Calculated properties

We ran DFT (r2SCAN) on AuInS3Sn (Cmcm) and found that its distance to the next valence band is 0.08 eV.

We ran r2SCAN+rVV10 shifted to the HSE06 gap on FH3Si (P2_1/c) and found that its refractive index at 589 nm (at 4° from c) is 1.47, its refractive index at 589 nm (along b) is 1.51 and its refractive index at 589 nm (nearly perpendicular to the bc plane) is 1.51.

We ran DFT (r2SCAN) on Mg3Co3Si8 (F-43m) and found that its interband ε2 (3 eV) is 21 and its interband ε2 (5 eV) is 12.

When Cu8Sc3Zn (R3m) is calculated with DFT (r2SCAN), the states at the Fermi level is 0.61 per eV per atom.